Calculated properties

Q: What does ωB97M-V/C-PCM//B3LYP-D4 give for the aqueous PAA + HF oxidation of the Si–Ge bond of Si(GeH3)2(OH)–GeH3, a SiGe cluster model (3 further explicit waters, etchant at 1 mol/L, its parts already together, multistep oxidation) (remark: this method missed its lab check; the change with temperature is unreliable; ωB97M-V's barriers for Ge and SiGe are far above those from measured etch rates)?
A: The lg(k/s⁻¹) per bond from Eyring theory at 80 °C and c(preassociated etchant) = 1 mol/L is -1.9.

Task: estimate the r2SCAN result for cleavage on the (001) plane of TiSi (Pnma) (FeB-type structure, axes b < c < a, cut between atomic planes 1.28 Å apart, with Ti outermost on both sides).
Answer: tensile stress across the cleavage plane when rigidly opened by 0.15 Å 17.9 GPa, tensile stress across the cleavage plane when rigidly opened by 0.3 Å 28.0 GPa, tensile stress across the cleavage plane when rigidly opened by 0.45 Å 32.4 GPa, tensile stress across the cleavage plane when rigidly opened by 0.54 Å 33.1 GPa, tensile stress across the cleavage plane when rigidly opened by 0.6 Å 32.9 GPa and tensile stress across the cleavage plane when rigidly opened by 0.8 Å 29.4 GPa

Q: What does PBEsol on HSE06 geometries give for a C–Ga defect pair (C_O–Ga_Hf) in ordered Hf0.5Zr0.5O2 (#7) (polar orthorhombic phase, Hf and Zr in alternate (001) planes, charge 0, spin 1/2, on the O site with 2 Hf and 1 Zr at a mean 2.11 Å, about C1 symmetry, nucleus: Zr with 7 O at 2.03 to 2.83 Å and 1 C at 2.31 Å, 2.31 Å from the atom with the most spin) (remark: this charge is never the stable one; the isotropic part is numerically unsure by about 3 MHz; the isotropic part lacks core polarization)?
A: The isotropic component of the ⁹¹Zr hyperfine tensor is 9.29 MHz.

Task: estimate the r2SCAN result for Ni segregant at the N-terminated Ir(111)/TiN(111) coincidence interface (one solute atom per 1.02 nm², matched at 16:13 surface cells, rotated by 13.9°, TiN strained by 0.8% and 0.8%) (remark: not checked against measurements; an idealized interface, with no sites tried inside the TiN).
Answer: solute segregation energy to the lowest-energy site from a substitutional site in bulk Ir (negative if bound) -0.76 eV